compound	space group	case	theory	result
Ca2Pd2CoNiP4	C222	-	PBEsol+DMFT	largest lasting moment of a d shell in the paramagnet 0.703 μB; largest instantaneous moment of a d shell 1.493 μB; mass enhancement of the quasiparticles 1.778
Co5Si	P2/m	-	PBEsol+DMFT	largest lasting moment of a d shell in the paramagnet 0.579 μB; largest instantaneous moment of a d shell 1.542 μB; mass enhancement of the quasiparticles 1.970
TiAgCu	#107	on the lattice of ZrAgCu	PBEsol+DMFT	largest lasting moment of a d shell in the paramagnet 0.598 μB; largest instantaneous moment of a d shell 1.772 μB; mass enhancement of the quasiparticles 1.695
MgCoSb	#216	-	PBEsol+DMFT	largest lasting moment of a d shell in the paramagnet 0.323 μB; largest instantaneous moment of a d shell 1.350 μB; mass enhancement of the quasiparticles 1.538
Zr4TiZn	P4/mmm	-	PBEsol+DMFT	largest lasting moment of a d shell in the paramagnet 0.242 μB; largest instantaneous moment of a d shell 1.667 μB; mass enhancement of the quasiparticles 1.058
2H-vanadium(IV) telluride	-	-	PBEsol+DMFT	largest lasting moment of a d shell in the paramagnet 0.796 μB; largest instantaneous moment of a d shell 2.012 μB; mass enhancement of the quasiparticles 1.818
Fe3GaAl2	#123	-1.2% biaxial strain in the (001) plane	PBEsol+DMFT	largest lasting moment of a d shell in the paramagnet 0.650 μB; largest instantaneous moment of a d shell 1.772 μB; mass enhancement of the quasiparticles 1.772
Nb2Al3	#83	on the lattice of Zr2Al3	PBEsol+DMFT	largest lasting moment of a d shell in the paramagnet 0.146 μB; largest instantaneous moment of a d shell 1.742 μB; mass enhancement of the quasiparticles 1.120
ordered Hf0.75Ti0.25N	#25	-	PBEsol+DMFT	largest lasting moment of a d shell in the paramagnet 0.073 μB; largest instantaneous moment of a d shell 1.415 μB; mass enhancement of the quasiparticles 1.060
TiAl3-type Pd3In	#139	-	PBEsol+DMFT	largest lasting moment of a d shell in the paramagnet 0.019 μB; largest instantaneous moment of a d shell 0.684 μB; mass enhancement of the quasiparticles 1.041
PdPtH6	R-3	-0.8% biaxial strain in the (10-10) plane	PBEsol+DMFT	largest lasting moment of a d shell in the paramagnet 0.018 μB; largest instantaneous moment of a d shell 0.816 μB; mass enhancement of the quasiparticles 1.021
BaNiSn2	R-3m	-	PBEsol+DMFT	largest lasting moment of a d shell in the paramagnet 0.037 μB; largest instantaneous moment of a d shell 0.925 μB; mass enhancement of the quasiparticles 1.095
CoPdSn4	#123	-	PBEsol+DMFT	largest lasting moment of a d shell in the paramagnet 0.157 μB; largest instantaneous moment of a d shell 1.365 μB; mass enhancement of the quasiparticles 1.196
CaZrCo2	#123	on the lattice of CaZrIr2	PBEsol+DMFT	largest lasting moment of a d shell in the paramagnet 0.408 μB; largest instantaneous moment of a d shell 1.450 μB; mass enhancement of the quasiparticles 1.874
Cd5Mn3Se4Te4	#160	on the lattice of Cd5Zn3Se4Te4	PBEsol+DMFT	largest lasting moment of a d shell in the paramagnet 4.502 μB; largest instantaneous moment of a d shell 4.545 μB
ZrTi2Pt3GeSi2	Cm	-	PBEsol+DMFT	largest lasting moment of a d shell in the paramagnet 0.060 μB; largest instantaneous moment of a d shell 1.570 μB